formula; symmetry; case; method; remark; surface energy per unit area [J m-2]
Rh2Pd2CsO8; C2/m; (100) facet; r²SCAN; -; 0.82
Sc3Lu2O7; C2/m; (001) facet; r²SCAN; -; 1.50
PdCd20Se21; C2/m; (110) facet; r²SCAN; -; 0.39
NiMg4Cu4O9; Imm2; (701) facet; r²SCAN; may be polar; 0.89